Calculated properties

[vdW-DF-C09] K2CdTiO4 [I-4] (remark: doubtful: it includes the strain energy of another functional's geometry): formation enthalpy = -2.32 eV/atom
[mBEEF] MgSc2ZrO [P4/mmm]: formation enthalpy = -1.23 eV/atom
[optB86b-vdW] InGeBi [Cm] (remark: doubtful: it includes the strain energy of another functional's geometry): formation enthalpy = 0.12 eV/atom
[MS0] VTaGe [Imma] (remark: doubtful: it includes the strain energy of another functional's geometry): formation enthalpy = -0.30 eV/atom
[rev-vdW-DF2] Ga7AlTe2Se6 [P3m1]: formation enthalpy = -0.51 eV/atom
[PBEsol] HgAg2Yb3Ge3 [Imm2]: formation enthalpy = -0.57 eV/atom
[r2SCAN] ordered CdS0.2Te0.8 [R-3m]: formation enthalpy = -0.42 eV/atom
[mBEEF] CaOF [C2/m] (remark: doubtful: it includes the strain energy of another functional's geometry): formation enthalpy = -3.23 eV/atom
[WC] Ga4InAlAu2La2 [Pmm2]: formation enthalpy = -0.67 eV/atom
[r2SCAN] Cu3PO4 [P-43m]: formation enthalpy = -1.23 eV/atom
[MACE-MPA-0 (machine-learned potential)] Ni7Fe5 [Cmmm]: formation enthalpy = -0.03 eV/atom
[HSE06] SnPtU [P-62m] (remark: doubtful: it includes the strain energy of another functional's geometry): formation enthalpy = -1.00 eV/atom
[r2SCAN] InMgRbTe2 [Cmme]: formation enthalpy = -0.78 eV/atom
[SG4] Ga3Se2S [P3m1] (remark: doubtful: it includes the strain energy of another functional's geometry): formation enthalpy = -0.55 eV/atom
[PBEsol] Ta3Si4Ge2 [C2]: formation enthalpy = -0.48 eV/atom
[LDA] CrNaSe2 [P-3m1]: formation enthalpy = -0.77 eV/atom
[PBEsol] LaNbP2 [R-3m]: formation enthalpy = -1.15 eV/atom
[PET-OMAD-S (machine-learned potential)] SnCd3Pb2Se6 [P3m1]: formation enthalpy = -0.48 eV/atom
[r2SCAN] Ga4InP3Sb2 [Imm2]: formation enthalpy = -0.30 eV/atom
[LAK] W2AlInSe8 [Cm] (remark: doubtful: it includes the strain energy of another functional's geometry): formation enthalpy = -0.36 eV/atom
[HSE06] foordite SnNb2O6 (remark: doubtful: it includes the strain energy of another functional's geometry): formation enthalpy = -2.49 eV/atom
[rev-vdW-DF2] TiSeTe [P3m1]: formation enthalpy = -0.95 eV/atom
[r²SCAN+rVV10] ordered CdTe0.375Se0.625 [Cm]: formation enthalpy = -0.54 eV/atom
[vdW-DF2] CdHg2STe2 [I-4m2]: formation enthalpy = -0.28 eV/atom
[r2SCAN] Al2InAsSb2 [Cm]: formation enthalpy = -0.33 eV/atom
[HSE06] Sn2AuCuCa [P-1] (remark: doubtful: it includes the strain energy of another functional's geometry): formation enthalpy = -0.41 eV/atom
[OFR2] GaNiZr [P63/mmc]: formation enthalpy = -0.60 eV/atom
[r2SCAN] ZnRh4Zr2Ti [R-3m]: formation enthalpy = -0.81 eV/atom
[LAK] Ru6Ti2C [Fm-3m] (remark: doubtful: it includes the strain energy of another functional's geometry): formation enthalpy = -0.31 eV/atom
[WC] Pb3Zn2S3Se2 [R-3m]: formation enthalpy = -0.48 eV/atom
[PET-OMat-S (machine-learned potential)] VBa3N3 [Cmcm]: formation enthalpy = -0.80 eV/atom
[optPBE-vdW] Zn5Hg3S6Se2 [P3m1]: formation enthalpy = -0.56 eV/atom